Computed values

YAl in Cmcm, #63; PBE; formation energy: -0.42 eV/atom